Simulation summary

r2SCAN gives 3C-SiC (F-43m) with Al on 1.56% of the Si sites (7.6×10²⁰ cm⁻³) (periodic array of neutral dopants, at the undoped r2SCAN lattice, no spin-orbit coupling) (remark: not checked against measurements) a Fermi level below the valence band edge (undoped host with as many holes in jellium) of 0.096 eV.

LAK on r2SCAN geometries predicts that Si3Ge (P-4m2) with Ga on 4.17% of the Si sites (1.5×10²¹ cm⁻³) (ordered alloy, periodic array of neutral dopants, site beside 2 Si and 2 Ge, at the undoped r2SCAN lattice, site symmetry mm2, no spin-orbit coupling) (remark: not checked against measurements; another form is close in energy, and other methods may prefer it) has a Fermi level below the valence band edge (undoped host with as many holes in jellium) of 0.420 eV.

TASK on r2SCAN geometries predicts that P-site-doped InP (F-43m) with 6.1×10²⁰ C atoms per cm³ (3.12% of that sublattice) (ordered doping with neutral centers, lattice parameters constrained to undoped r2SCAN+rVV10 values, excluding spin-orbit coupling) (remark: not checked against measurements) has a Fermi level below the valence band edge (undoped host with as many holes in jellium) of 0.182 eV.

LAK on r2SCAN geometries gives Si₃Ge in the P-4m2 structure with 2.08% substitution of Ge by Al (2.5×10²⁰ cm⁻³) (ordered alloy, neutral dopants in a periodic supercell, undoped r2SCAN lattice parameters, without SOC) (remark: not checked against measurements) a Fermi level below the valence band edge of 0.151 eV and a Fermi level below the conduction band edge of 1.047 eV.

r2SCAN on r2SCAN+rVV10 geometries gives As-substituted 2H-WS₂ (P63/mmc, 1% of S replaced, N_As = 3.7×10²⁰ cm⁻³) (bulk layered material, ordered neutral dopants, lattice constants fixed at pristine r2SCAN+rVV10 values, SOC neglected) (remark: not checked against measurements) a Fermi level below the valence band edge (undoped host with as many holes in jellium) of 0.268 eV.

r2SCAN on r2SCAN+rVV10 geometries gives 2H-WS2 (P63/mmc) with As on 6.25% of the S sites (2.3×10²¹ cm⁻³) (bulk layered crystal, periodic array of neutral dopants, at the undoped r2SCAN+rVV10 lattice, no spin-orbit coupling) (remark: not checked against measurements) a Fermi level below the valence band edge (undoped host with as many holes in jellium) of 0.725 eV.

r2SCAN gives the Fd-3m germanium host with indium impurities at 3.12% occupancy of the Ge site (1.4×10²¹ cm⁻³) (periodic charge-neutral doping, pristine r2SCAN lattice constants, SOC not included, using the L-valley conduction band edge) (remark: not checked against measurements) a Fermi level below the valence band edge (undoped host with as many holes in jellium) of 0.492 eV.

r2SCAN on r2SCAN+rVV10 geometries gives P-substituted 2H-MoSe₂ (P63/mmc, 2.08% of Se replaced, N_P = 6.7×10²⁰ cm⁻³) (bulk layered material, ordered neutral dopants, lattice constants fixed at pristine r2SCAN+rVV10 values, SOC neglected) (remark: not checked against measurements) a Fermi level below the valence band edge (undoped host with as many holes in rigid bands) of 0.287 eV and a density of states at the Fermi level (undoped host with as many holes in rigid bands) of 3.8e+21 per eV per cm³.

LAK on r2SCAN+rVV10 geometries predicts that Ta-substituted 2H-WS₂ (P63/mmc, 4.17% of W replaced, N_Ta = 7.7×10²⁰ cm⁻³) (bulk layered material, ordered neutral dopants, lattice constants fixed at pristine r2SCAN+rVV10 values, SOC neglected) (remark: not checked against measurements) has a Fermi level below the valence band edge (undoped host with as many holes in jellium) of 0.437 eV.

r2SCAN on r2SCAN+rVV10 geometries predicts that 2H-WSe2 (P63/mmc) with Nb on 12.5% of the W sites (2.0×10²¹ cm⁻³) (bulk layered crystal, periodic array of neutral dopants, at the undoped r2SCAN+rVV10 lattice, no spin-orbit coupling) (remark: not checked against measurements; the sampled k-points may miss some valleys) has a Fermi level below the valence band edge (undoped host with as many holes in jellium) of 0.461 eV.

LAK on r2SCAN geometries gives Ge:B (Fd-3m, [B] = 2.0×10²⁰ cm⁻³, 0.463% of Ge sites) (periodic charge-neutral doping, pristine r2SCAN lattice constants, SOC not included, using the L-valley conduction band edge) (remark: not checked against measurements) a Fermi level below the valence band edge (undoped host with as many holes in jellium) of 0.150 eV.

HSE06 on r2SCAN geometries gives SiGe (F-43m) with 6.25% of the Si atoms replaced by Al (1.5×10²¹ cm⁻³) (ordered alloy, neutral dopants in a periodic supercell, undoped r2SCAN lattice parameters, without SOC) (remark: not checked against measurements) a Fermi level below the valence band edge of 0.414 eV and a Fermi level below the conduction band edge of 1.407 eV.

HSE06 on r2SCAN geometries gives InAs (F-43m) with Ge on 3.12% of the As sites (5.6×10²⁰ cm⁻³) (periodic array of neutral dopants, at the undoped r2SCAN+rVV10 lattice, no spin-orbit coupling) (remark: not checked against measurements) a Fermi level below the valence band edge (undoped host with as many holes in jellium) of 0.193 eV.

r2SCAN predicts that Si₃Ge (P-4m2) at a substitutional In doping level of 1.5×10²¹/cm³ (4.17% of Si positions) (ordered alloy, periodic array of neutral dopants, site beside 2 Si and 2 Ge, at the undoped r2SCAN lattice, site symmetry mm2, no spin-orbit coupling) (remark: not checked against measurements; another form is close in energy, and other methods may prefer it) has a Fermi level below the valence band edge (undoped host with as many holes in rigid bands) of 0.430 eV and a density of states at the Fermi level (undoped host with as many holes in rigid bands) of 5.9e+21 per eV per cm³.

r2SCAN on r2SCAN+rVV10 geometries predicts that 2H-MoS₂ (P63/mmc) with 6.25% of the S atoms replaced by P (2.3×10²¹ cm⁻³) (bulk layered material, ordered neutral dopants, lattice constants fixed at pristine r2SCAN+rVV10 values, SOC neglected) (remark: not checked against measurements) has a Fermi level below the valence band edge (undoped host with as many holes in rigid bands) of 0.709 eV and a density of states at the Fermi level (undoped host with as many holes in rigid bands) of 8.5e+21 per eV per cm³.

LAK on r2SCAN geometries predicts that Si₃Ge in the P-4m2 structure with 0.694% substitution of Si by In (2.5×10²⁰ cm⁻³) (ordered alloy, periodic array of neutral dopants, site beside 2 Si and 2 Ge, at the undoped r2SCAN lattice, site symmetry mm2, no spin-orbit coupling) (remark: not checked against measurements; another form is close in energy, and other methods may prefer it; the Fermi level is uncertain) has a Fermi level below the valence band edge of 0.161 eV and a Fermi level below the conduction band edge of 0.991 eV.

LAK on r2SCAN geometries predicts that As-site-doped GaAs (F-43m) with 3.4×10²⁰ C atoms per cm³ (1.56% of that sublattice) (neutral dopants arranged periodically, fixed undoped r2SCAN cell, without spin-orbit interaction) (remark: not checked against measurements) has a Fermi level below the valence band edge (undoped host with as many holes in jellium) of 0.141 eV.

LAK on r2SCAN geometries predicts that 3C-SiC (F-43m) with B on 6.25% of the C sites (3.0×10²¹ cm⁻³) (periodic array of neutral dopants, at the undoped r2SCAN lattice, no spin-orbit coupling) (remark: not checked against measurements) has a Fermi level below the valence band edge (undoped host with as many holes in rigid bands) of 0.267 eV and a density of states at the Fermi level (undoped host with as many holes in rigid bands) of 1.6e+22 per eV per cm³.

TASK on r2SCAN geometries gives 3C-SiC:Ga (F-43m, 1.56% of Si sites, [Ga] = 7.6×10²⁰ cm⁻³) (neutral dopants arranged periodically, fixed undoped r2SCAN cell, without spin-orbit interaction) (remark: not checked against measurements) a Fermi level below the valence band edge (undoped host with as many holes in jellium) of 0.100 eV.

r2SCAN predicts that Si:B (Fd-3m, [B] = 2.3×10²⁰ cm⁻³, 0.463% of Si sites) (neutral dopants arranged periodically, fixed undoped r2SCAN cell, without spin-orbit interaction) (remark: not checked against measurements) has a Fermi level below the valence band edge (undoped host with as many holes in rigid bands) of 0.118 eV and a density of states at the Fermi level (undoped host with as many holes in rigid bands) of 3e+21 per eV per cm³.

LAK on r2SCAN geometries gives 4H-SiC (P63mc) doped with boron to 1.0×10²¹ cm⁻³ (2.08% of the carbon sites) (ordered array of neutral impurities on quasi-cubic (k) sites, 4 nearest-neighbor Si, pure host's r2SCAN lattice, local symmetry 3m, spin-orbit coupling neglected) (remark: not checked against measurements; another form is close in energy, and other methods may prefer it) a Fermi level below the valence band edge of 0.103 eV and a Fermi level below the conduction band edge of 2.962 eV.

LAK on r2SCAN geometries predicts that In-site-doped InAs (F-43m) with 5.6×10²⁰ Mg atoms per cm³ (3.12% of that sublattice) (ordered doping with neutral centers, lattice parameters constrained to undoped r2SCAN+rVV10 values, excluding spin-orbit coupling) (remark: not checked against measurements) has a Fermi level below the valence band edge of 0.169 eV and a Fermi level below the conduction band edge of 0.820 eV.

LAK on r2SCAN geometries predicts that Si-site-doped SiGe (F-43m) with 8.7×10²⁰ Ga atoms per cm³ (3.7% of that sublattice) (ordered alloy, neutral dopants in a periodic supercell, undoped r2SCAN lattice parameters, without SOC) (remark: not checked against measurements) has a Fermi level below the valence band edge of 0.318 eV and a Fermi level below the conduction band edge of 1.333 eV.

LAK on r2SCAN geometries gives Si₃Ge in the P-4m2 structure with 6.25% substitution of Ge by Al (7.5×10²⁰ cm⁻³) (ordered alloy, neutral dopants in a periodic supercell, undoped r2SCAN lattice parameters, without SOC) (remark: not checked against measurements) a Fermi level below the valence band edge (undoped host with as many holes in jellium) of 0.278 eV.